Within r2SCAN+rVV10, wurtzite GaN with 2.08% Li and 4.17% Ti on the cation sublattice (stress-free, one quasi-random Ga45Ti2LiN48 cell) is found to have a mean Ti bond length of 1.925 Å and a mean Li bond length of 2.022 Å.